Calculated properties

Q: What does our DFT code (PBEsol) give for 22 nm As-doped Si (6×10²⁰ cm⁻³) on B-doped Si (3×10¹⁸ cm⁻³) after annealing at 1250 °C for 0.031 s with 0.5 times the interstitial concentration?
A: The drive-in is 5.47 nm, the sheet resistance (R_sh) is 256 Ω/sq, the inverse slope of the doping profile at the junction is 0.783 nm/decade and the active dopant conc. (surface) is 20.5 10¹⁹ cm⁻³.

Q: What does VASP (r2SCAN) with the Fermi model give for Si:P (18 nm, 6×10²⁰ cm⁻³) on Si:B (1×10¹⁸ cm⁻³) annealed for 0.002 s at 1250 °C?
A: The drive-in is 11.4 nm, the sheet resistance (R_sh) is 219 Ω/sq, the inverse slope of the doping profile at the junction is 1.05 nm/decade and the active dopant conc. (surface) is 33.1 10¹⁹ cm⁻³.

Q: What does VASP (LDA) give for 32 nm of Si with 4×10²⁰ cm⁻³ P on 4×10¹⁸ cm⁻³ In, after 0.001 s at 1188 °C?
A: The drive-in is 2.48 nm, the sheet resistance (R_sh) is 160 Ω/sq, the inverse slope of the doping profile at the junction is 0.575 nm/decade and the active dopant conc. (surface) is 32.7 10¹⁹ cm⁻³.